Calculations on the reaction O-[C4H12NSi]* + Ta(NMe2)5 → O-Ta(NMe2)4* + [C4H12NSi]NMe2 (Ta(NMe2)5 = pentakis(dimethylamido)tantalum) at a full inhibitor layer of bis(dimethylamino)dimethylsilane (bound by SiMe2(NMe2)2 + H* → SiC4H12N* + C2H7N; 2.1 per nm²), less one molecule per cell, on amorphous SiO2 with 4.1×10¹⁴ OH/cm² (1.45 nm² cell) with r2SCAN+rVV10 (remark: not checked against measurements; from a constrained structure, not a true saddle; one patch of a glass that a learned potential made; the reference layer relaxed to a lower form; the slab has a lower form) yield a transition-state energy (relative to the separated reactants) of 0.92 eV and an activation barrier (from the adsorbed state) of 1.77 eV.

Calculations on one Ru atom on free-standing 1L 1H-MoS2 with a 21.8°-misoriented 5-7 tilt boundary with S-S bonds (at its deepest site) with r2SCAN+rVV10 (remark: the spin state depends on the k-mesh) yield a Hirshfeld moment of Ru of 0.71 μB and a net spin moment of 4 μB.

With transition-state theory on rev-vdW-DF2//r2SCAN+rVV10, we obtain for the reaction NH2* + MeSO3H → O3SMe* + NH3 (MeSO3H = methanesulfonic acid) on amorphous Si3N4 with 4.3 NH2 and 4.3 NH per nm² (1.16 nm² cell, gas at 10 Pa) (remark: not checked against measurements; its edge-sharing tetrahedra may be unusually reactive; one patch of a glass that a learned potential made; the slab has a lower form) a Arrhenius activation energy of desorption of the gaseous product (250 °C) of 0.21 eV and a log10 of the rate constant of desorption of the gaseous product in s⁻¹ (250 °C) of 12.5.

Calculations on the band of the antisymmetric deformation of CH3 bonded to C (2 modes per cell) at the reacting site after the step EtSH → SEt* + H* (EtSH dissociates at a bond to H) on pristine Ru(0001) slab (1.0 nm² cell) with rev-vdW-DF2 (remark: not checked against measurements; the product may have lower forms) yield an infrared intensity (per cell, field normal to the surface) of 3.7 km/mol.

With ωB97M-V/SMD//B3LYP-D4, we obtain for the breaking of the Si-Ge bond in a cluster model of SiGe, SiH(GeH3)2-GeH3, on reaction with F⁻ in the aqueous phase (3 further explicit waters, etchant at 1 mol/L, associative path) (remark: this method missed its lab check) an electronic energy of the reactant complex relative to the separated reactants of -24.3 kJ/mol, an electronic energy of the first transition state relative to the separated reactants (Si-F forms) of 3.0 kJ/mol, an electronic energy of the first intermediate relative to the separated reactants (adduct) of -12.0 kJ/mol, an electronic energy of the second intermediate relative to the separated reactants (with the bond broken and a new group on the center) of 14.8 kJ/mol, an electronic energy of the third transition state relative to the separated reactants (Si-O forms and H transfer) of 43.5 kJ/mol and an electronic energy of the product complex relative to the separated reactants of -61.2 kJ/mol.

Calculations on AlH3Cl(a) → AlH2Cl(a) + H(a) on the Al-terminated (001) face of θ-CuAl2 with harmonic transition-state theory on r2SCAN+rVV10//rev-vdW-DF2 (remark: the same calculation in rev-vdW-DF2 missed its lab check on barriers) yield a log10 of the forward rate constant in s⁻¹ (200 °C) of 7.5, a log10 of the forward rate constant in s⁻¹ (300 °C) of 8.7, a log10 of the forward rate constant in s⁻¹ (400 °C) of 9.5 and a log10 of the backward rate constant in s⁻¹ (300 °C, per site at unit coverages) of 10.7.

With r²SCAN, we obtain for interstitial Al in amorphous WO3 (charge +3, mean over cells' lowest sites) (remark: this method missed its lab check; a learned potential made the glass) a distance from Al to its nearest atom of 1.77 Å.

Calculations on the elementary step AlHCl2* + * → AlCl2* + H* on RuAl(100) with Al termination with optB88-vdW//rev-vdW-DF2 (remark: this method puts whole depositions too far uphill) yield a reaction energy (each species adsorbed separately) of 0.84 eV.

Calculations on a Zn atom (with a share of the trapped electrons; neighbours O at 1.95, 1.95 and 2.04 Å; nearest metal Zn at 2.51 Å; 1.44 Å from the defect) at an O vacancy (charge 0; the missing O was bonded to 1 In, 1 Ga and 2 Zn; nearest metals Zn at 1.4 Å, Zn at 1.7 Å, In at 2.3 Å, Ga at 2.7 Å and Ga at 3.1 Å) in a-InGaZnO4 (cooling rate 3 K/ps) with r²SCAN (remark: not checked against measurements; a learned potential made the glass; includes a lasting rearrangement of the glass; with the core hole its sign may differ) yield an initial-state Zn 1s binding-energy shift (relative to its element's mean in the defect-free film) of 0.78 eV and an initial-state Zn 1s binding-energy shift (relative to the same atom without the defect) of 0.65 eV.

With GGA-PBEsol, we obtain for ytterbium-doped wurtzite AlN (8.33% of cation sites) (stress-free, one quasi-random Al44Yb4N48 cell, single domain) (remark: not checked against measurements) a piezoelectric constant e33 of 1.79 C/m², a piezoelectric constant e31 of -0.69 C/m², a piezoelectric constant e15 of -0.34 C/m² and a piezoelectric constant e31,f of a clamped film of -1.37 C/m².

Calculations on the reaction Si-O + H2O → Si-OH + H-O of one molecule with one Si-O bond in amorphous Y2Si2O7 (at one 1.64 Å bond picked as typical, with the attacked Si bonded to 4 O, and the leaving O to 1 Si and 2 Y at angles of 97° and 124° to the bond) with rev-vdW-DF2 on r2SCAN+rVV10 geometries (remark: barely checked against measurements; a learned potential made the glass; other bonds change too; probably about 0.2 eV too low, to judge by coupled cluster on molecules; the search is unsure in glasses with a metal; the highest of 2 saddles; a higher saddle may lie on the way) yield a transition-state energy (relative to the free gas and the empty glass) of 1.58 eV.

Calculations on a C atom (in C4H10Al; bonded to 3 H and C; one of 2 alike) of the adsorbed product of the step Si-H* + AlEt3 → Si-AlEt2* + C2H6 on hydrogen-passivated Si(100)-2×1 surface with a single H on every dimer atom (coverage 0.85 per nm²) with r2SCAN ΔSCF on r2SCAN+rVV10 geometries (remark: not checked against measurements; the product may have lower forms) yield a core-level C 1s binding-energy shift (relative to C bonded to 3 H and C in gaseous AlEt3) of -0.86 eV, an initial-state part of the C 1s shift (relative to C bonded to 3 H and C in gaseous AlEt3) of 0.41 eV and a final-state (screening) part of the C 1s shift (relative to C bonded to 3 H and C in gaseous AlEt3) of -1.27 eV.